First-principles data

When a free pair of neutral manganese and gallium atoms (lowest-energy state found, separate α and β spatial orbitals) is calculated with scalar-relativistic r2SCAN (remark: spin-contaminated, so the true ground state's may differ), the net number of unpaired electrons at 1.4 Å is 4, the net number of unpaired electrons at 1.5 Å is 4, the net number of unpaired electrons at 1.6 Å is 4, the net number of unpaired electrons at 1.8 Å is 4, the net number of unpaired electrons at 2 Å is 4 and the net number of unpaired electrons at 2.2 Å is 4.